Calculated properties

clean TiN (100) facet, reaction MoO2Cl2 → MoO2Cl* + Cl* at a full inhibitor layer of octylphosphonic acid (bound by OctPO3H2 → PC8H18O3* + ½ H2; 5.0 per nm²), less one molecule per cell,, 1.78 nm² slab cell, gas phase at 10 Pa
functional: transition-state theory on rev-vdW-DF2//r2SCAN+rVV10
remark: not checked against measurements; its electronic state is in doubt; no saddle was found; the product can fall back, so it assumes a further step that takes 1 s; the products lie above the transition state; with estimated vibrations
log10 of net reaction events per site per second at 250 °C, disregarding competing reactions: -19.4
log10 of net reaction events per site per second at 400 °C, disregarding competing reactions: -18.2
log10 of net reaction events per site per second at 550 °C, disregarding competing reactions: -17.5

a-HfO2 slab with 6.7 surface OH per nm², reaction O-H* + InMe3 → O-InMe2* + CH4 (InMe3 = trimethylindium) at a full inhibitor layer of butanethiol (bound by BuSH + OH* → C4H9S* + H2O; 3.3 per nm²), less one molecule per cell,, 1.19 nm² slab cell, gas phase at 10 Pa
functional: transition-state theory on rev-vdW-DF2//r2SCAN+rVV10
remark: not checked against measurements; one patch of a glass that a learned potential made; with estimated vibrations
log10 of net reaction events per site per second at 150 °C, disregarding competing reactions: 0.6
log10 of net reaction events per site per second at 250 °C, disregarding competing reactions: 0.2
log10 of net reaction events per site per second at 350 °C, disregarding competing reactions: -0.1

bare tungsten(110), reaction Mo(cht)(CO)3 → C10H7MoO3* + H* (by C-H scission; Mo(cht)(CO)3 = tricarbonyl(cycloheptatriene)molybdenum) at a full inhibitor layer of butylphosphonic acid (bound by BuPO3H2 → PC4H10O3* + ½ H2; 5.4 per nm²), 1.48 nm² slab cell, gas phase at 10 Pa
functional: transition-state theory on r2SCAN+rVV10
remark: not checked against measurements; a surface atom is drawn up, over an unknown barrier; from a constrained structure, not a true saddle; the final products' energy is unknown; the inhibitors move aside, over an unknown barrier; with estimated vibrations
log10 of net reaction events per site per second at 150 °C, disregarding competing reactions: -110.6
log10 of net reaction events per site per second at 250 °C, disregarding competing reactions: -90.4
log10 of net reaction events per site per second at 350 °C, disregarding competing reactions: -76.6

a-SiO2 slab with 4.1 surface OH per nm², reaction O-H* + NiCp2 → O-Ni(C5H5)* + CpH (NiCp2 = bis(cyclopentadienyl)nickel) at a full inhibitor layer of (dimethylamino)trimethylsilane (bound by SiMe3(NMe2) + H* → SiC3H9* + C2H7N; 2.8 per nm²), 1.45 nm² slab cell, gas phase at 10 Pa
functional: transition-state theory on rev-vdW-DF2//r2SCAN+rVV10
remark: not checked against measurements; one patch of a glass that a learned potential made; the slab has a lower form; with estimated vibrations
log10 of net reaction events per site per second at 150 °C, disregarding competing reactions: -28.7
log10 of net reaction events per site per second at 250 °C, disregarding competing reactions: -23.2
log10 of net reaction events per site per second at 350 °C, disregarding competing reactions: -19.5

bare copper(111), reaction [C6H6N]* + CoCp(CO)2 → C5H5* + [C6H6N]Co(CO)2 (CoCp(CO)2 = dicarbonyl(cyclopentadienyl)cobalt) at a full inhibitor layer of aniline (bound by aniline → C6H6N* + ½ H2; 5.4 per nm²), less one molecule per cell,, 1.48 nm² slab cell, gas phase at 10 Pa
functional: transition-state theory on r2SCAN+rVV10
remark: not checked against measurements; a higher saddle may lie on the way; a lower path may exist; an inhibitor lifts off the surface, over an unknown barrier; from a constrained structure, not a true saddle; with estimated vibrations
log10 of net reaction events per site per second at 150 °C, disregarding competing reactions: -24.6
log10 of net reaction events per site per second at 250 °C, disregarding competing reactions: -20.0
log10 of net reaction events per site per second at 350 °C, disregarding competing reactions: -16.9

bare Ru(0001), reaction Ru(acac)2(CO)2 → Ru(acac)2(CO)* + CO* (Ru(acac)2(CO)2 = bis(acetylacetonato)dicarbonylruthenium) at a full inhibitor layer of acetylacetone (enol) (bound by Hacac → C5H7O2* + ½ H2; 2.5 per nm²), 1.57 nm² cell, gas at 10 Pa
functional: transition-state theory on optB88-vdW//r2SCAN+rVV10
remark: not checked against measurements; a higher saddle may lie on the way; from a constrained structure, not a true saddle; other bonds change too; the product can fall back, so it assumes a further step that takes 1 s; with estimated vibrations
log10 of net reaction events per site per second at 150 °C, disregarding competing reactions: -18.1
log10 of net reaction events per site per second at 250 °C, disregarding competing reactions: -17.7
log10 of net reaction events per site per second at 350 °C, disregarding competing reactions: -17.3